First-principles data

At the GGA-PBE level, HfZr3O8 [I-42m] shows a low-frequency dielectric constant of 104.
According to r²SCAN, a neutral tellurium vacancy in a sheet of ordered AlTe₀.₅Se₀.₅ (36-atom cell) (remark: doubtful) has a VBM depth below vacuum of 5.5 eV.
According to r2SCAN+SOC, the (100) surface of Al₂N₃Y [No. 11] (11.1 Å film) (remark: doubtful: it includes the strain energy of another functional's geometry) has an E_surf of 2.9 J/m2.
According to GFN1-xTB (tight binding), W2Mo2S5Se3 [P3m1] (remark: doubtful: it relaxed to a cell whose proportions differ from the given one's by over 8%) has a calculated largest Eg near the Fermi energy of 0.546 eV and a calculated gap between the highest occupied and lowest unoccupied levels of 0.546 eV.